## NaCu4Bi2 [R-3m]
PBEsol results
density of states within about 0.2 eV of the Fermi level: 0.350 states/eV per atom

## SiC [P3m1, #156], under 0.5 GPa
rev-vdW-DF2 results
density of states within about 0.2 eV of the Fermi level: 0.178 states/eV per atom

## intermetallic Mg3Li2Au [P-3m1, #164], biaxial ε∥ = +1.5%, (10-10) plane
RPBE results
density of states within about 0.2 eV of the Fermi level: 0.351 states/eV per atom
energy relative to the unstrained cell: 2.445 meV/atom
mean in-plane stress, positive in tension: 1.233 GPa

## intermetallic Mn6GaSn [P-6m2, #187]
LDA results
remark: not the ground state
density of states within about 0.2 eV of the Fermi level: 1.564 states/eV per atom
spin polarisation near the Fermi level: 49.23 %
largest spin moment on one atom: 1.376 μB

## intermetallic Mo6PtAl [Pm-3, #200], biaxial ε∥ = -1.6%, (110) plane
PBEsol results
remark: doubtful
density of states within about 0.2 eV of the Fermi level: 0.609 states/eV per atom

## intermetallic AuCu3Sn4 [C2/m, #12], biaxial ε∥ = -0.8%, (001) plane
r2SCAN results
density of states within about 0.2 eV of the Fermi level: 0.301 states/eV per atom
energy relative to the unstrained cell: 1.217 meV/atom
mean in-plane stress, positive in tension: -1.260 GPa

## Sn3TeSSe4 [Cm, #8], fixed Pt3TeSSe4 cell
vdW-DF-cx results
density of states within about 0.2 eV of the Fermi level: 0.275 states/eV per atom

## CsSb [P63/mmc]
revTPSS results
density of states within about 0.2 eV of the Fermi level: 4.567 states/eV per atom
mean Fermi velocity: 0.869 10⁵ m/s

## Ag6SnSb [Pmm2]
LAK results
density of states within about 0.2 eV of the Fermi level: 0.202 states/eV per atom

## ordered Ta0.5Nb0.5N [Pmm2, #25], applied [100]–[001] shear of +4.5%
WC results
density of states within about 0.2 eV of the Fermi level: 0.073 states/eV per atom

## intermetallic Pt3Zn3Sn2 [Pmm2, #25]
PBE results
density of states within about 0.2 eV of the Fermi level: 0.348 states/eV per atom

## intermetallic LuVMo2 [P2/m, #10], fixed ScVMo2 cell
PBEsol results
density of states within about 0.2 eV of the Fermi level: 0.969 states/eV per atom
mean Fermi velocity: 4.006 10⁵ m/s

## sodium scandium bismuth antimonide Na2ScBiSb [P4/nmm, #129], +2.4% biaxial strain parallel to (001), zero out-of-plane strain
PBEsol results
density of states within about 0.2 eV of the Fermi level: 0.881 states/eV per atom
mean in-plane stress, positive in tension: 2.145 GPa

## intermetallic Li2Ga [Cmcm, #63]
LDA results
density of states within about 0.2 eV of the Fermi level: 0.231 states/eV per atom

## LuNi2B2C [I4/mmm, #139]
LDA results
density of states within about 0.2 eV of the Fermi level: 0.507 states/eV per atom

## intermetallic Fe2PtNi [P2/m, #10]
PBE results
density of states within about 0.2 eV of the Fermi level: 0.889 states/eV per atom
mean Fermi velocity: 3.090 10⁵ m/s
spin polarisation near the Fermi level: -58.75 %
largest spin moment on one atom: 2.813 μB